## O vacancy with added S near the amorphous HfO₂/amorphous InGa₃Zn₂O₈ interface, distance from interface 1 into the amorphous HfO₂: 0.2 Å
HISS results
remark: one site in one model; a metastable level in HSE06; the passivant doesn't stay bonded at the defect; the defect moves or rebonds away from this site; includes a wider rearrangement of the stack; the same calculation in HSE06 missed its lab check
transition level above valence band of amorphous InGa3Zn2O8 (+5/+4): 2.42 eV

## N substituting for O near the a-Al₂O₃/a-InGa₃Zn₂O₈ interface, interface 1, depth 0.2 Å into a-InGa₃Zn₂O₈, CN(Al) = 1, CN(Ga) = 1, CN(Zn) = 1
HSE06 hybrid DFT results
remark: one site in one model; the glass itself may hold the carrier; this method missed its lab check
transition level above valence band of amorphous InGa3Zn2O8 (0/-1): 2.44 eV
transition level below conduction band of amorphous InGa3Zn2O8 (0/-1): 0.42 eV
transition level above valence band of amorphous Al2O3 (0/-1): 2.18 eV
transition level below conduction band of amorphous Al2O3 (0/-1): 3.26 eV